* (11-20)-oriented Mg4AlSb surface (R-3m), slab thickness = 7.0 Å: GGA-PBEsol density of states within about 0.2 eV of the Fermi level 0.461 states/eV per atom
* InBi (P4/nmm), (100) surface, 14.9 Å film: WC density of states within about 0.2 eV of the Fermi level 0.442 states/eV per atom
* MoN (P63/mmc): GGA-PBEsol density of states within about 0.2 eV of the Fermi level 0.381 states/eV per atom
* (010)-oriented TiPdSi2 surface (P21/m), slab thickness = 7.0 Å: GGA-PBE density of states within about 0.2 eV of the Fermi level 0.601 states/eV per atom